First-principles data

the reaction vtms* → Si(CH3)2(CHCH2)* + CH3* on Al/Cu-terminated θ-CuAl2(101), vtms: vinyltrimethylsilane, SiC5H12; rev-vdW-DF2; Si–C distance in the transition state, breaking bond 2.48 Å; absolute value of the transition-state imaginary frequency, frozen slab 243 1/cm; net Bader charge of the adsorbate at the transition state -1.12 e; zero-point vibrational energy correction to the forward reaction barrier -0.05 eV
initially clean Al(110) surface with F at a coverage of 13.3 × 10¹⁴ cm⁻², recoil ejection of AlF from the surface, AlF incl. shared ligands, outward surface-normal recoil of 12.36 eV (one trajectory), 1 Al-Al, 5 Al-F, 1 F-Al surface bonds, Al 2.37 Å below the top atom, 0.90 nm² cell, 0 K; r²SCAN molecular dynamics; attractive force drawing AlF back to the surface after 7.68 fs 6.46 eV/Å; attractive force drawing AlF back to the surface after 16.6 fs 6.08 eV/Å; attractive force drawing AlF back to the surface after 27.33 fs 3.88 eV/Å; attractive force drawing AlF back to the surface after 39.33 fs 2.68 eV/Å; attractive force drawing AlF back to the surface after 55.7 fs 1.38 eV/Å; attractive force drawing AlF back to the surface after 76.85 fs 1.05 eV/Å
niobium disilicide (NbSi₂) [P6₂22], cadmium diffusion by exchange with a vacancy, on the Si sublattice, in a pair with one Si vacancy; optB86b-vdW on r²SCAN geometries (remark: the same calculation in r2SCAN missed its lab check); Ea for diffusion at constant cv 0.69 eV
single Mn adatom on the W(211) surface; GGA-PBEsol; nearest-neighbor W distance at the lowest-energy site 2.48 Å; adatom height at the lowest-energy site, relative to the outermost atom of the clean surface 1.13 Å; atoms-in-molecules (AIM) charge at the lowest-energy site 0.13 e; adatom local spin magnetic moment, magnitude, by Hirshfeld analysis at the energetically most favourable site 3.41 μB